First-principles data

| formula | space group | theory | refractive index at 589 nm (along a) | refractive index at 589 nm (along b) | refractive index at 589 nm (along c) |
|---|---|---|---|---|---|
| CaIn2S4 | Cccm | r²SCAN shifted to the HSE06 gap | 2.66 | 2.43 | 2.42 |